Simulation summary

formula  system  functional  remark  result
interstitial H in amorphous Sn-Zn oxide (Sn:Zn = 1:2)  mean over sites  DD-PBE0  a learned potential made the glass; not checked against measurements; in r2SCAN it would probably ionise first at some sites  smallest activation energy for an elementary H jump between metal cations, charge state -1 0.99 eV
V_O filled by one H in amorphous In-Y-O, In:Y = 5:1  averaged over sites  DD-PBE0  a learned potential made the glass; not checked against measurements; in r2SCAN it would probably ionise first at some sites  minimum barrier for a single hop converting M–H to hydroxyl, q = +1 1.17 eV; smallest activation energy for an elementary H jump between metal cations, charge state +1 1.33 eV
an O vacancy holding one H in amorphous Al-Sn-Zn oxide (Al:Sn:Zn = 1:2:4)  mean over sites  HSE06 (relaxed in HSE06)  a learned potential made the glass; not checked against measurements  minimum barrier for a single hop converting M–H to hydroxyl, q = +1 1.26 eV; smallest activation energy for an elementary H jump between metal cations, charge state +1 1.61 eV
Cl on O's site in amorphous In-Ga-Zn oxide (In:Ga:Zn = 1:3:6)  mean over sites  DFT (r2SCAN)  a learned potential made the glass; not checked against measurements; a lower hop is often missed; one hop doesn't show how mobile it is; the sites that gave a value needn't be typical  minimum hopping barrier E_b of Cl in charge state +1 1.18 eV
interstitial H in a non-crystalline In-Sn-Zn mixed oxide (In:Sn:Zn = 4:1:1 by moles of metal)  averaged over sites  hybrid DFT (HSE06)  a learned potential made the glass; not checked against measurements  E_m,min for one proton hop to another O, q = +1 0.58 eV
interstitial fluorine in amorphous indium gallium oxide (In:Ga = 2:1)  mean over 6 sites with 2 In + 1 Ga around the defect's anion  hybrid DFT (HSE06)  a learned potential made the glass; not checked against measurements; a lower hop is often missed; one hop doesn't show how mobile it is  minimum hopping barrier E_b of F in charge state -1 1.33 eV
O vacancy filled by one H in amorphous In-Ga-Sn oxide, In:Ga:Sn atomic ratio 1:1:1  averaged over sites  HISS  a learned potential made the glass; not checked against measurements; in r2SCAN it would probably ionise first at some sites  minimum barrier for a single hop converting M–H to hydroxyl, q = +1 1.48 eV
amorphous In-Zn-O (In:Zn = 1:1) containing one interstitial N2 molecule  average over sites adjacent to voids  DD-PBE0  a learned potential made the glass; not checked against measurements; a lower hop is often missed; one hop doesn't show how mobile it is  E_mig of the lowest-barrier single jump of N2 at q = 0 1.60 eV